[r²SCAN+rVV10] strontium lead antimonide (SrPb2Sb2) in R-3m: compression modulus = 34 GPa
[r2SCAN] CeMgNi4 in F-43m: compression modulus = 138 GPa